When MgAlNOF6 (Ima2, #46) is calculated with HSE, the theoretical bandgap energy is 4.37 eV.
We ran r²SCAN on Bi2TeS2 (R-3m, #166) and found that its theoretical bandgap energy is 1.11 eV.
We ran HSE on MgB2O4 (R-3, #148) and found that its theoretical bandgap energy is 7.95 eV.
When KSi2As3 (C2/c, #15) is calculated with HSE, the theoretical bandgap energy is 1.50 eV.